{"formula": "Ca₂Pd₂Cu", "sg": "Immm", "case": "(100) surface plane, slab thickness = 4.2 Å", "xc": "PET-OMAD-S (machine-learned potential)", "specific surface energy [J/m^2]": 1.06}
{"formula": "Y₃PSb₂", "sg": "I4/mmm", "xc": "HSE", "remark": "doubtful: it includes the strain energy of another functional's geometry", "formation energy from the elements [eV per atom]": -1.50}
{"formula": "InSbTe₂", "sg": "R3m", "xc": "GGA-PBEsol", "lowest ω_opt(Γ) (< 0 if imaginary) [cm-1]": 54.52}
{"formula": "magnesium selenate (MgSeO₄)", "sg": "Pnma", "case": "Ba_Mg center, sublattice concentration 1/8", "xc": "MACE-MPA-0 (machine-learned potential)", "energy of substitution [eV]": 0.30}
{"formula": "Si₄CGe₃", "sg": "P-4m2", "case": "As_Ge center (site 1 of 2), sublattice concentration 1/12", "xc": "HSE", "remark": "doubtful: it includes the strain energy of another functional's geometry", "energy of substitution [eV]": 0.07}
{"formula": "SrAgBiSe3", "sg": "P21/m", "case": "Hf substituting for Bi, 1 in 4", "xc": "mBEEF", "remark": "doubtful: it includes the strain energy of another functional's geometry", "energy of substitution [eV]": -1.94}
{"formula": "Mg₄Zn₃", "sg": "P6₃/m", "case": "(0001) surface plane, slab thickness = 4.6 Å", "xc": "r²SCAN", "nearest-neighbor distance averaged over all atoms [angstrom]": 2.794, "film thickness (nucleus to nucleus) [angstrom]": 2.598, "shortest nearest-neighbor distance [angstrom]": 2.737}
{"formula": "zircon-type bismuth orthovanadate", "case": "Ag_Bi center, sublattice concentration 1/8", "xc": "evGW0@PBEsol", "computed largest eigenvalue gap in the neighborhood of the Fermi level [eV]": 2.793, "computed energy gap between occupied and unoccupied states [eV]": 1.657}
{"formula": "Ca₄PdAu₂Ag", "sg": "R-3m", "case": "neutral V_Pd center, 32 atoms/cell", "xc": "r²SCAN+D3(BJ)+SOC", "N(E) within ~0.4 eV of EF [states/eV per atom]": 0.562}
{"formula": "SrLa₄", "sg": "I4/mmm", "case": "(110) surface plane, slab thickness = 7.8 Å", "xc": "r²SCAN", "remark": "doubtful", "N(E) within ~0.2 eV of EF [states/eV per atom]": 1.419}
{"formula": "HfSn₃S₂Se₆", "sg": "P2/m", "case": "P_S center, sublattice concentration 1/4", "xc": "vdW-DF2", "remark": "doubtful: the moment doesn't fit the electron count, so bands are partly filled on this k-mesh", "total spin magnetic moment of the cell [μB]": 0.768, "largest on-site spin moment [μB]": 0.419}
{"formula": "Dion–Jacobson CsBa₂Nb₃O₁₀", "case": "neutral V_Ba center, relative to the pure elements, supercell of 32 atoms", "xc": "HSE", "remark": "doubtful: it includes the strain energy of another functional's geometry", "E_form [eV]": 10.15}
{"formula": "Pt₁₂AuSb₃", "sg": "P4/mmm", "case": "Zn_Pt center (site 1 of 5), sublattice concentration 1/24", "xc": "SG4", "N(E) within ~0.4 eV of EF [states/eV per atom]": 0.549}
{"formula": "KScO₂", "sg": "P6₃/mmc", "case": "(11-20) surface plane, slab thickness = 8.0 Å", "xc": "HSE", "computed minimum direct band gap [eV]": 3.329}
{"formula": "Pb₄SSe₂Te", "sg": "P2/m", "xc": "HSE", "computed largest eigenvalue gap in the neighborhood of the Fermi level [eV]": 0.612, "computed energy gap between occupied and unoccupied states [eV]": 0.612}
{"formula": "Ba₂Zr₃O₈", "sg": "C2/m", "case": "Lu_Zr center (site 1 of 2), sublattice concentration 1/6", "xc": "SOGGA11", "total spin magnetic moment of the cell [μB]": 0.998, "largest on-site spin moment [μB]": 0.117}
{"formula": "epsilon-Fe₅Al₈", "case": "Ag_Fe center (13-fold site), sublattice concentration 1/10", "xc": "MS-B86bl", "N(E) within ~0.4 eV of EF [states/eV per atom]": 0.420, "spin polarization ratio near the Fermi energy [%]": -33.58, "total spin magnetic moment of the cell [μB]": 13.31, "largest on-site spin moment [μB]": 2.095}
{"formula": "MoRu₇", "sg": "P-6m2", "case": "(11-20) surface plane, slab thickness = 4.1 Å", "xc": "HSE", "work function φ [eV]": 4.22}
{"formula": "CaAgGa₄", "sg": "C2/m", "case": "(110) surface plane, slab thickness = 15.3 Å", "xc": "LDA", "remark": "doubtful: it includes the strain energy of another functional's geometry", "specific surface energy [J/m^2]": 0.85}
{"formula": "TaPt₅", "sg": "Cmmm", "xc": "MACE-MPA-0 (machine-learned potential)", "volume [Å^3/atom]": 15.8}
{"formula": "Ta₃B₂", "sg": "P4/mbm", "case": "substitutional vanadium impurity at the Ta site (12-fold site), sublattice concentration 1/18", "xc": "HSE", "remark": "doubtful: it includes the strain energy of another functional's geometry", "energy of substitution [eV]": -0.28}
{"formula": "ZrMoZn₄", "sg": "F-43m", "case": "Nb_Mo center, sublattice concentration 1/4", "xc": "GGA-PBEsol", "energy of substitution [eV]": -0.19}
{"formula": "titanium trialuminide (TiAl₃)", "sg": "I4/mmm", "xc": "LAK", "N(E) within ~0.4 eV of EF [states/eV per atom]": 0.341}
{"formula": "Fe₄Ni₅", "sg": "Immm", "case": "(010) surface plane, slab thickness = 4.4 Å", "xc": "GGA-PBEsol", "remark": "doubtful: a label or description may not fit the structure that was computed", "film thickness (nucleus to nucleus) [angstrom]": 3.254}
{"formula": "Sr₆Mg₂N", "sg": "Fm-3m", "case": "neutral V_Sr center, relative to the pure elements, supercell of 36 atoms", "xc": "GGA-PBEsol", "E_form [eV]": 1.03}
{"formula": "B2 VRu", "sg": "Pm-3m", "case": "(110) surface plane, slab thickness = 6.3 Å", "xc": "PET-OMat-S (machine-learned potential)", "specific surface energy [J/m^2]": 2.25}
{"formula": "ordered Cd₀.₃₇₅Zn₀.₆₂₅Te", "sg": "Cm", "case": "Sb_Te center (site 6 of 8), sublattice concentration 1/24", "xc": "LDA", "remark": "doubtful: it includes the strain energy of another functional's geometry", "energy of substitution [eV]": 1.39}
{"formula": "Ta₂Fe₃Sn", "sg": "P6₃/mmc", "case": "neutral V_Ta center, 36 atoms/cell", "xc": "mBEEF", "N(E) within ~0.4 eV of EF [states/eV per atom]": 0.813, "spin polarization ratio near the Fermi energy [%]": 22.23, "total spin magnetic moment of the cell [μB]": 33.49, "largest on-site spin moment [μB]": 2.216}
{"formula": "Ba2Sr3Nb4O15", "sg": "P3m1", "xc": "MACE-MPA-0 (machine-learned potential)", "remark": "doubtful: the cell and its end members may not have kept one structure", "energy relative to the composition-weighted average of Ba₅Nb₄O₁₅ and Sr₅Nb₄O₁₅ in their P-3m1 forms [meV atom⁻¹]": 4.713}
{"formula": "La₅Ga₂", "sg": "Ibam", "case": "(100) surface plane, slab thickness = 7.9 Å", "xc": "HSE", "computed band-gap energy [eV]": 0.00}
{"formula": "KZnSb", "sg": "P-6m2", "case": "(11-20) surface plane, slab thickness = 9.0 Å", "xc": "HSEsol", "computed band-gap energy [eV]": 1.38}
{"formula": "Sr4Mg4GaSn3", "sg": "Pm", "xc": "PET-OMat-S (machine-learned potential)", "bulk modulus K [GPa]": 34}